Calculated properties

the reaction AlH(N(CH3)2)* → Al(N(CH3)2)* + H* on Al-terminated γ-TiAl(110) was studied in optB88-vdW//rev-vdW-DF2 (remark: this method puts whole depositions too far uphill), where its ΔrE for separately adsorbed species equals -0.01 eV.
a free-standing (001) slab of tetragonal (P42/nmc) ZrO2 with 3 cation layers (indexed on a 3.6 × 3.6 × 5.2 Å cell, bare) was studied in one-shot HSE06 on r2SCAN+rVV10 orbitals and geometries (remark: not checked against measurements), where its surface formation energy (mean of both faces) equals 1.23 J/m², its energy with respect to the bulk monoclinic (P21/c) phase equals 755.5 meV per cation and its E_rel of the parent crystal (reference: bulk monoclinic P21/c) equals 96.6 meV per cation.
Within binary-encounter-Bethe (BEB) theory on Hartree-Fock orbitals with an ωB97M-V threshold, gaseous AsH2(NEt2) (name: (diethylamino)arsine) (remark: not checked against measurements) is found to have an electron-impact TICS at 10 eV of 0.343 Å², an electron-impact TICS at 12 eV of 1.05 Å², an electron-impact TICS at 15 eV of 2.65 Å², an electron-impact TICS at 20 eV of 6.46 Å², an electron-impact TICS at 30 eV of 12.1 Å² and an electron-impact TICS at 50 eV of 16.7 Å².
the decomposition CH3NC(CH3)NCH2* → CH2NC(CH3)NCH2* + H* over Ni-terminated δ-Ni2Si(100), indexed with b < a < c was studied in harmonic transition-state theory on optB88-vdW//rev-vdW-DF2 (remark: the same calculation in rev-vdW-DF2 missed its lab check on barriers), where its log10 of the forward rate constant in s⁻¹ at 200 °C equals 0.6, its log10 of the forward rate constant in s⁻¹ at 300 °C equals 2.5, its log10 of the forward rate constant in s⁻¹ at 400 °C equals 3.9, its log10 kb (s⁻¹ per site, unit coverages) at 300 °C equals 8.3 and its log10 of the reactive sticking coefficient at 300 °C equals 0.0.
Within rev-vdW-DF2, the band of the rock of GeH3 bonded to Ge (2 modes per cell) at the reacting site before the step GeH3* → GeH* + H2(g) (at two bonded surface atoms (Ge-GeH3 and Ge-H)) on otherwise H-terminated Ge(110) (1.4 nm² cell) is found to have an intensity-weighted mean harmonic frequency of 433 1/cm.
An O atom (bonded to 1 In and 2 Ga; to 2 In and 2 Ga without the defect; 3.51 Å from the defect) at interstitial H (charge -1; as H on metal; nearest metals Ga at 1.7 Å, Ga at 2.2 Å, In at 2.3 Å, In at 2.9 Å and Ga at 3.1 Å) in amorphous In-Ga-O with In:Ga = 1:1 was studied in r²SCAN (remark: such values missed their lab check; a learned potential made the glass; usually not the lowest form at this charge; includes a lasting rearrangement of the glass), where its ¹⁷O C_Q equals 4.71 MHz and its EFG asymmetry parameter η equals 0.77.
Within r²SCAN, an extra N atom in amorphous Ru50Ta50 (in one cell, at the highest saddle of the easiest endless path, with nearby atoms Ta 2.01, Ru 2.02, Ta 2.03, Ta 2.31 Å away) (remark: a learned potential made the glass) is found to have an imaginary vibrational frequency of N in the fixed host (lowest of three modes) of 101 cm⁻¹, a median of the three nitrogen vibration frequencies in the frozen-host approximation of 467 1/cm and a wavenumber of the highest of three localised nitrogen modes in a rigid host of 665 1/cm.
The H interstitial in diamond (carbon) (neutral, 1 unpaired electron, 1e20 defects/cm³) was studied in r2SCAN + T-matrix and Boltzmann transport (remark: this method missed its lab check; leaves out scattering by the defect's spin or reorientation), where its κ_lat(200 K) equals 2640 W m-1 K-1, its κ_lat(400 K) equals 872 W m-1 K-1 and its κ_lat(600 K) equals 625 W m-1 K-1.
SiF3-OSiH3 + NH4⁺/F⁻ (aqueous Si–O cleavage, SiO2 cluster model) (3 further explicit waters, etchant at 1 mol/L, its parts already together, associative path) was studied in LC-ωPBE-D3(BJ)/SMD//B3LYP-D4 (remark: this method missed its lab check), where its free energy of the Si–O bond-breaking transition state TS4 relative to the isolated reactants at 25 °C equals 4.2 kJ/mol and its product-complex free energy at 25 °C, referenced to the free reactants equals -16.0 kJ/mol.
An In atom (neighbours O at 2.06, 2.09, 2.16, 2.17, 2.27 and 2.29 Å; nearest metal Ga at 2.92 Å; 6.08 Å from the defect) at an O vacancy holding one H (charge 0; as H on metal; the missing O was bonded to 3 Ga; nearest metals Ga at 1.8 Å, Ga at 2.1 Å, Ga at 2.3 Å, Ga at 3.2 Å and Ga at 3.3 Å) in amorphous In-Ga oxide (In:Ga = 1:5) was studied in HSE06 on r2SCAN geometries (remark: not checked against measurements; a learned potential made the glass; it may ionize in a larger cell; this method's Ga and In couplings were 30 to 70% too small in two measured radicals; the isotropic part lacks core polarization; this form is never the stable one in HSE06), where its a_iso(¹¹⁵In) equals 52.8 MHz, its ¹¹⁵In hyperfine interaction along the principal axis of weakest coupling equals 51.9 MHz, its middle eigenvalue of the In-115 hyperfine matrix (ordered by magnitude) equals 52.2 MHz and its ¹¹⁵In HFCC (largest-magnitude principal component) equals 54.4 MHz.
An In atom (bonded to 3 O at 2.06 to 2.19 Å and 1 N at 2.16 Å; bonded to the added N; 1.0 Å into the amorphous Al2O3 from the interface) at an O vacancy with added N (charge -1; 2.6 Å into the amorphous Al2O3 from the interface) in a stack of a-Al2O3 on a-InGaZnO4 was studied in PBEsol ΔSCF on HSE06 geometries (remark: atoms' shifts narrowly missed their lab check; one small model of the interface; includes a wider rearrangement of the stack; the band offset between the layers probably has the wrong sign), where its indium 3d binding energy minus its average over the interior of the amorphous InGaZnO4 lacking the defect equals 0.31 eV, its In 3d core-level shift in the initial-state approximation, relative to the average for atoms inside the amorphous InGaZnO4 in the absence of the defect equals 0.24 eV and its final-state shift ΔEFS(In 3d) vs. the mean line inside a-InGaZnO4 without the defect equals 0.07 eV.
dissociative electron ionisation of an isolated SiBrI3 molecule into SiI3⁺, atomic bromine and 2 outgoing electrons was studied in B2GP-PLYP-D3(BJ)//ωB97X-D3(BJ) (remark: not checked against measurements), where its thermochemical threshold Eth(0 K) equals 10.70 eV.
The complex formed by C at the O position and Si at the Hf position in polar orthorhombic hafnium oxide [Pca21, #29] (in its lowest form at each charge) was studied in HSE (remark: not checked against measurements), where its relaxation volume in charge state -2 with the Fermi level at the valence band maximum equals 4.3 Å3, its ΔV_rel (q = -2, EF = EC) equals 1.5 Å3, its formation energy shift per percent of tensile biaxial (001) strain, q = -2, at EF = EV equals -32 meV/% and its rate of change of formation energy with axial tensile strain, stress applied along [100] only, charge -2, electron chemical potential at the valence band maximum equals 57 meV/%.
Within scalar-relativistic Hartree-Fock, an isolated pair of neutral Bi atoms (lowest electronic state found, relative to the separate atoms) (remark: not checked against measurements) is found to have an interaction energy ΔE_int at 0.45 Å of 8779.1 eV, an interaction energy ΔE_int at 0.5 Å of 6197.9 eV, an interaction energy ΔE_int at 0.6 Å of 3368.4 eV, an interaction energy ΔE_int at 0.7 Å of 1965.6 eV, an interaction energy ΔE_int at 0.8 Å of 1195.5 eV and an interaction energy ΔE_int at 0.9 Å of 750.0 eV.
(H2)_i in a-InGaO (In:Ga = 3:1) (mean over sites beside voids) was studied in DD-PBE0 (remark: a learned potential made the glass; not checked against measurements), where its lowest single-hop barrier for H2 dissociation into a metal-bound H and a hydroxyl in charge state 0 equals 0.62 eV and its minimum Ea for one intersite jump of H2 (q = 0) equals 0.75 eV.
Within PBEsol + Landauer transport, the twin boundary in MoP (WC-type, twin plane (21-32)) (remark: the same calculation in r2SCAN missed its lab check on pure metals' clean boundaries) is found to have an area-specific resistance of 2.11 fΩ m², an electron reflection coefficient R (mean) of 58.9 % and a Landauer conductance divided by cross-sectional area of 0.2798 ×10¹⁵ S/m².
Iodoethane adsorbed on a-Si3N4 slab terminated by NH2 (4.3 nm⁻²) and NH (4.3 nm⁻²) (1.16 nm² cell, gas at 10 Pa) was studied in transition-state theory on rev-vdW-DF2//r2SCAN+rVV10 (remark: not checked against measurements; one patch of a glass that a learned potential made; the slab has a lower form), where its log10(equilibrium coverage) of the molecularly adsorbed species at 250 °C, as a fraction of sites and with reactions neglected equals -8.1.
aqueous-phase [Ni(HO2)(H2O)5]+ (octahedral, triplet, ligand bound by 1 O, protonated at O; ligand, in any protonation state: peroxide) was studied in ωB97M-V/SMD//B3LYP-D4 with no outer waters, where its HOMO energy equals -9.081 eV, its lowest virtual orbital energy εL (possibly a diffuse state) equals 0.497 eV, its Gibbs energy of solvation in a continuum solvent equals -377.0 kJ/mol and its electric dipole moment with respect to the center of mass equals 10.33 D.
a palladium silicide(10-11) slab [P-62m, #189] (outer planes as cut: Pd/Pd/Pd/Si at depths of 0.0/0.3/0.8/1.0 Å) was studied in rev-vdW-DF2 (remark: not checked against measurements), where its surface formation energy (at mid-range chemical potentials) equals 1.75 J/m², its surface formation energy (Si-poor limit) equals 1.69 J/m² and its surface formation energy (Si-rich limit) equals 1.81 J/m².
The reaction Ga(OCH3)* + F* + Si(CH3)3(OCH3)(g) → Ga(OCH3)2* + SiF(CH3)3(g) at a top Ga atom (originally bonded to 3 F and 2 O) on fluorinated β-Ga2O3(010) with 11.6 F/nm² (1.37 nm² cell) was studied in rev-vdW-DF2//r2SCAN+rVV10 (remark: not checked against measurements; the surface is metastable, as it has a lower form), where its reaction energy of the ligand uptake step equals -0.61 eV.
Within ωB97M-V//ωB97X-D3(BJ), gaseous (SiF3)2O (name: hexafluorodisiloxane) is found to have an IP_vert of 14.41 eV and an ionization energy (adiabatic) of 13.14 eV.
Within ωB97M-V//ωB97X-D3(BJ), gaseous Al(O2CH)3 (name: tris(formato)aluminium) (remark: not checked against measurements) is found to have an IP_vert of 11.86 eV and an adiabatic IE with rearrangement upon ionization of 10.38 eV.
Within r²SCAN, cleavage through a sheet of Mg on Rh sites in the (111) plane of Rh [Fm-3m] (4.0 Mg per nm² or 1 per 4 primitive cells of the plane, neutral cell, cut between atomic planes 2.19 Å apart) is found to have a decohesion energy without relaxation at a separation of 2.2 Å beyond the equilibrium interplanar spacing of 4.085 J/m² and a rigid separation energy in the large-separation limit of 4.423 J/m².
Within r2SCAN+rVV10 on r2SCAN geometries, an extra Na atom in amorphous La2Si2O7 (Fermi level at mid-gap) (remark: not checked against measurements; a learned potential made the glass) is found to have a charge state with the lowest formation energy of 1 e.